First-principles data

crystal  theory  remark  log₁₀ of the rate coefficient in cm³ molecule⁻¹ s⁻¹ at 100 °C in the high-pressure limit  log₁₀ of the rate coefficient in cm³ molecule⁻¹ s⁻¹ at 200 °C in the high-pressure limit  log₁₀ of the rate coefficient in cm³ molecule⁻¹ s⁻¹ at 300 °C in the high-pressure limit  log₁₀ of the rate coefficient in cm³ molecule⁻¹ s⁻¹ at 400 °C in the high-pressure limit
gas-phase proton-transfer reaction ZrCl4 + N2H4 → Zr(NH2NH)Cl3 + HCl  transition-state theory with Eckart tunneling on PW6B95-D3(BJ)//ωB97X-D3(BJ)  the same calculation in ωB97M-V missed its lab check on rates  -16.1  -15.5  -15.0  -14.7
the gas-phase silylation MoO2Br2 + SiH4 → MoO2(SiH3)Br + HBr  transition-state theory with Eckart tunneling on PW6B95-D3(BJ)//ωB97X-D3(BJ)  not checked against measurements  -35.2  -30.4  -27.2  -24.9